A (101) slab of magnesium indium selenide MgIn₂Se₄ (I-42m) (thickness t = 5.2 Å) was studied in r2SCAN+SOC, where its electron affinity equals 4.69 eV.